Computed values

With r2SCAN+rVV10, we obtain for F-43m CdTe(110) on R-3m NaInS2(10-14) an interface separation energy of 0.243 J m⁻², a shortest interatomic distance across the interface of 2.76 angstrom and an interface dipole potential step ΔV of 0.209 eV.
With r2SCAN+rVV10 with HSE06 band edges, we obtain for BaH2 (100) [Pnma] on top of Ge (100) [Fd-3m] a barrier height for holes going from BaH2 to Ge of -2.82 eV and a barrier height for electrons going from Ge to BaH2 of 0.393 eV.
With r2SCAN meta-GGA, we obtain for Mg3TeO6 (R-3) a theoretical density of 4.47 g/cm³, a formation energy with respect to competing phases of -49 meV/atom and an E_coh per atom of 4.78 eV per atom. Experimentally, Mg3TeO6 (R-3) has a density of 4.47 g/cm³ (rhombohedral Mg3TeO6 type, X-ray density).
Calculations on GaP/Hg0.1875Zn0.8125S on GaP(110) with HSE06+SOC (remark: this method failed a lab check: barrier for electrons) yield a barrier height for electrons going from GaP to Hg0.1875Zn0.8125S of -0.423 eV.
With r2SCAN+rVV10, we obtain for AuZn (111) [Pm-3m] on top of Bi2Te3 (0001) [R-3m] a shortest interatomic distance across the interface of 2.74 angstrom and an interface dipole potential step ΔV of 0.312 eV.
Calculations on Rh7Ir (Fm-3m, No. 225) with r2SCAN meta-GGA yield a theoretical density of 13.75 g/cm³, a formation energy with respect to competing phases of 3 meV/atom, an E_coh per atom of 5.66 eV per atom and a DOS(EF) of 1.22 per eV per atom.
With r2SCAN meta-GGA, we obtain for the a-ZrO2/PbRe interface (remark: a learned potential made the glass) a metal work function after separation from the dielectric of 3.97 eV and a work of separation with slabs frozen at the interface geometry of 0.344 J m⁻².
Calculations on WSi2 (101) [I4/mmm] on top of TiSi2 (010) [Fddd] with r2SCAN+rVV10 yield an interface separation energy of 2.78 J m⁻², a shortest interatomic distance across the interface of 2.28 angstrom and a work function of WSi2 minus that of TiSi2 of 0.797 eV.